Calculated properties

crystal  symmetry  method  result
Bi₆O₇Cl₃F  Pnma, No. 62  r2SCAN  distance to the next valence band 0.00 eV
Ga₅Au₃Ca₂  Cmc2₁, No. 36  r2SCAN  electrons per atom (filled shells, Au 5d) 9.6; band centre from the Fermi level (filled shells, Au 5d) -5.25 eV; electrons per atom (filled shells, Ga 4s) 1.3; band centre from the Fermi level (filled shells, Ga 4s) -6.25 eV; electrons per atom (filled shells, Ga 4p) 2.4; band centre from the Fermi level (filled shells, Ga 4p) -3.19 eV